sapphire (Al<sub>2</sub>O<sub>3</sub>), Y-Y pair (Y<sub>Al</sub>–Y<sub>Al</sub>), charge -1, spin 1/2, about C1 symmetry, nucleus: Y with 7 O at 2.09 to 3.02 Å, part of the defect, 3.25 Å from the atom with the most spin
functional: HSE
remark: hardly checked against measurements for such a metal; the orbital term is left out, and may be large; the isotropic part lacks core polarization
isotropic HFCC of ⁸⁹Y: -26.0 MHz
A<sub>dip</sub>(⁸⁹Y) (A∥ = A<sub>iso</sub> + 2A_dip): -3.23 MHz

monoclinic InGaZnO<sub>4</sub> (No. 10), Mg-Zn pair (Mg<sub>Zn</sub>–Zn<sub>Ga</sub>), cation-ordered structure, total magnetic moment 1 μB for q = 0 and 0 μB for q = -1
functional: r2SCAN + one-dimensional multiphonon theory with HSE06 coupling
remark: other routes probably dominate; such values missed their lab check badly, and real capture can be far faster
σ<sub>n</sub> (direct multiphonon, 300 K, q = 0): 2.2e-23 cm²

the aqueous cleavage of the Si-C bond of Si(OH)3-CH3 (a cluster model of a low-k organosilicate) by F⁻, 6 further explicit waters, etchant at 1 mol/L, associative path
functional: ωB97M-V/C-PCM//B3LYP-D4
remark: this method missed its lab check
free energy of activation ΔG<sub>act</sub> (25 °C, max. rise from reactants or any prior minimum): 150.2 kJ/mol
log10 of the Eyring rate constant per bond (s⁻¹) at 25 °C and 1 M etchant: -13.5

orthorhombic Sb<sub>2</sub>S<sub>3</sub>, substitutional H on the S site, Wyckoff position 4c, coordinated by 3 Sb at an average distance of 2.75 Å
functional: DD-RSH-CAM
remark: this method missed its lab check
most positive stable charge state: 1 e
lowest stable charge state: -1 e

first transition state in the aqueous cleavage of the Si-H bond of Si(OH)-H on an edge of a ten-atom cage cut from silicon and capped with H, as on a (100) face (a cluster model of silicon) by NH2O⁻, 3 further explicit waters, etchant at 1 mol/L, associative path; at this point: Si-O forms and H transfer
functional: ωB97M-V/SMD//B3LYP-D4
bond order (Wiberg) of the Si–H linkage to the departing fragment: 0.89
charge of the central Si in Knizia's intrinsic atomic orbital scheme: 0.78 e
charge of the departing H atom in the intrinsic atomic orbital basis: -0.16 e
Wiberg bond index of the forming Si–O bond: 0.15

dissociation of adsorbed Mo(CH<sub>2</sub>CHCH<sub>2</sub>)<sub>4</sub> into adsorbed Mo(CH<sub>2</sub>CHCH<sub>2</sub>)<sub>3</sub>(CH<sub>2</sub>CHCH) and H on NH-precovered Mo(110) (9.1 NH per nm²), simulation cell of 1.75 nm² in the surface plane
functional: harmonic transition-state theory on rev-vdW-DF2
remark: this method missed its lab check on clean surfaces' barriers; the layer has a lower arrangement that the search missed; the layer rearranges into a higher form than its reference, and a lower one may exist; a lower path may have been missed; any barrier to entering the layer is left out; may be too fast, as any rise to the separated fragments isn't counted
log10 of the reactive sticking coefficient at 300 °C, neglecting site blocking by the layer: 0.0

a-InGaZnO (In:Ga:Zn = 2:1:1), O atom (bonded to 1 In and 2 Ga at 1.82 to 2.11 Å), sample 8, generated by quenching, no defect introduced
functional: r2SCAN with semicore states
remark: such values missed their lab check; a learned potential made the glass
¹⁷O quadrupolar coupling constant C_Q: 6.14 MHz

hexagonal NbN (No. 187), Mn<sub>i</sub> migration
functional: optB86b-vdW on r2SCAN geometries
remark: not checked against measurements
activation energy for migration in three dimensions: 2.82 eV
formation energy of the highest transition state for Mn migration, referenced to bulk Mn: 9.44 eV

interstitial O near the interface of Al2O3 on Ga-terminated GaAs(001), 1.4 Å into the amorphous Al2O3 from interface 2, the lower cation-terminated (001) face of GaAs against Al2O3, bonded to 1 Al + 1 O at charge 0, bonded to 1 Al + 1 Ga at charge -2
functional: HSE
remark: one site in one model
net spin magnetic moment in charge state -2: 0.00 μB
distance from the O atom to its nearest bonded neighbor, Al, in the -2 charge state: 1.744 Å
atomic charge of O in the intrinsic atomic orbital basis, charge state -2: -0.88 e

BAs (F-43m) with Cd on 6.25% of the B sites (2.3×10²¹ cm⁻³), periodic array of neutral dopants, at the undoped r2SCAN lattice
functional: r²SCAN
remark: not checked against measurements
mean normal strain (ε<sub>xx</sub> + ε<sub>yy</sub> + ε<sub>zz</sub>)/3 on freeing the cell: 1.677 %
ratio of linear lattice strain to dopant concentration, ε/N: 7.34 Å³
calculated E<sub>g</sub>(strained) − E<sub>g</sub>(unstrained) for the dopant-induced lattice strain alone: 0.053 eV

reaction Ni(Me-amd)* + H* → Ni* + HMe-amd* on Al-terminated Ni2Al3(10-11), HMe-amd: N,N'-dimethylacetamidine, Me-amd: N,N'-dimethylacetamidinate
functional: r2SCAN+rVV10//rev-vdW-DF2
remark: this method puts whole depositions too far uphill
energy of reaction with all species adsorbed separately: 0.41 eV

gas-phase abstraction Rh(acac)(cod) + CH3 → Rh(CH3C(O)CHC(CH2)O)(cod) + CH4, acac: acetylacetonate, cod: 1,5-cyclooctadiene
functional: ωB97X-D3(BJ)
ΔS<sub>r</sub>(T = 298 K, P = 1 bar): -6.6 J/(mol K)
ΔZPE_rxn: 4.7 kJ/mol

aqueous Si-N scission with OH⁻ as the etching species (SiF<sub>3</sub>-NHSi(CH<sub>3</sub>)<sub>3</sub> cluster for SiCN), 3 additional explicit H₂O, etchant at 1 mol L⁻¹, associative reaction path
functional: ωB97M-V/SMD//B3LYP-D4
remark: this method missed its lab check; in ωB97M-V/SMD it lies below a neighboring minimum, so is no barrier from that side
ΔG(TS3, H transfer) vs. separated reactants at 25 °C: -22.9 kJ/mol

wurtzite AlN (No. 186), Sc-vacancy pair (Sc<sub>Al</sub>–V<sub>N</sub>), charge 0, spin 1/2, about Cs symmetry, nucleus: Al with 4 N at 1.86 to 1.90 Å, 3.26 Å from the atom with the most spin, mean of 2 alike
functional: DD-PBE0 on HSE06 geometries
remark: the sign means little, as η is near 1
quadrupole coupling constant C<sub>Q</sub>(²⁷Al): 2.34 MHz

O vacancy with added N near the amorphous Al<sub>2</sub>O<sub>3</sub>/amorphous InGaZnO<sub>4</sub> interface, 0.7 Å into the a-InGaZnO<sub>4</sub> from interface 2
functional: r²SCAN
remark: one site in one model; one charge is only metastable; the glass itself may hold the carrier; the passivant doesn't stay bonded at the defect; includes a wider rearrangement of the stack; an unsure charge correction; the same calculation in HSE06 missed its lab check
+4/+3 trap level above the valence band edge of amorphous InGaZnO<sub>4</sub>: 1.67 eV

Pt atom inserted into amorphous MoN, initially placed in the largest voids and relaxed, averaged over sites
functional: RPBE on r2SCAN geometries
remark: not checked against measurements; a learned potential made the glass; an estimate, as the glass settled further at some sites
insertion energy relative to bulk Pt: 0.97 eV